DFT results

According to GGA-PBEsol, Fe3Co4Ni5 [Pmm2, no. 25] has a density of states within about 0.4 eV of the Fermi level of 0.887 states/eV per atom, a spin polarisation near the Fermi level of -45.08 % and a largest spin moment on one atom of 2.739 μB.
At the GGA-PBE level, As incorporated on the Si sublattice (As(Si)) (next to 1 C) in CSi2 [C2/m, no. 12] (6.25% As doping) shows a density of states within about 0.4 eV of the Fermi level of 0.194 states/eV per atom.
At the GGA-PBE level, a neutral Mo vacancy (V(Mo)) in MoAlB MAB phase (cell size N_atoms = 30) shows a density of states within about 0.4 eV of the Fermi level of 0.291 states/eV per atom.
According to r²SCAN, a neutral O self-interstitial (O(i)) in TiVO4 [Pc, no. 7] (cell size N_atoms = 36) has a density of states within about 0.4 eV of the Fermi level of 0.163 states/eV per atom, a spin polarisation near the Fermi level of 99.12 %, a net spin moment of the cell of 6 μB and a largest spin moment on one atom of 0.924 μB.
According to SCAN, a neutral Pd vacancy (V(Pd)) in PtPdSi2 [P2_1/m, no. 11] (cell size N_atoms = 32) has a density of states within about 0.4 eV of the Fermi level of 0.244 states/eV per atom.
According to r²SCAN, Li2AgIn2 [R3m, no. 160] has a density of states within about 0.4 eV of the Fermi level of 0.208 states/eV per atom.
At the SCAN level, PbNbO3 [Pm-3m, no. 221] shows a density of states within about 0.4 eV of the Fermi level of 0.405 states/eV per atom.
At the r²SCAN level, a neutral Fe vacancy in L10 NiFe [P4/mmm] (32-atom cell) shows a density of states within about 0.4 eV of the Fermi level of 0.622 states/eV per atom, a spin polarisation near the Fermi level of -59.27 %, a net spin moment of the cell of 53.16 μB and a largest spin moment on one atom of 3.030 μB.
At the PBE+D3(BJ) level, FeNbSe4 [P-6m2] shows a density of states within about 0.4 eV of the Fermi level of 0.639 states/eV per atom, a spin polarisation near the Fermi level of -10.72 % and a largest spin moment on one atom of 1.690 μB.
According to GGA-PBE, a neutral Ni-on-Pt antisite in PtNiSi2 [P4mm] (32-atom cell) has a density of states within about 0.4 eV of the Fermi level of 0.259 states/eV per atom.
According to GGA-PBEsol, N incorporated on the O sublattice (N(O)) (next to 1 Ta and 2 W) in TaWO4 [Cmmm, no. 65] (25% N doping) (remark: doubtful: the cell's symmetry or starting geometry may have kept it from a lower structure) has a density of states within about 0.4 eV of the Fermi level of 0.495 states/eV per atom.
According to PW91, ZrSi2 [P2_1/m, no. 11] has a density of states within about 0.4 eV of the Fermi level of 0.254 states/eV per atom.
At the PBE+D3(BJ) level, a neutral Se vacancy (V(Se)) (next to 2 Mo and 1 Nb) in Nb2WMoSe8 [Pmm2, no. 25] (cell size N_atoms = 24) shows a density of states within about 0.4 eV of the Fermi level of 0.470 states/eV per atom.
According to AM05, Zn incorporated on the Al sublattice (Zn(Al)) in B2 AlRh [Pm-3m, no. 221] (1 of 16 replaced) (remark: doubtful) has a density of states within about 0.4 eV of the Fermi level of 0.257 states/eV per atom.
According to LDA, a neutral N vacancy (V(N)) in Zr4Al2CN [P-3m1, no. 164] (cell size N_atoms = 32) has a density of states within about 0.4 eV of the Fermi level of 0.502 states/eV per atom.
At the r²SCAN level, Bi incorporated on the Mo sublattice (Bi(Mo)) in TiNb2MoN4 [P-6m2, no. 187] (1 of 4 replaced) shows a density of states within about 0.4 eV of the Fermi level of 0.509 states/eV per atom.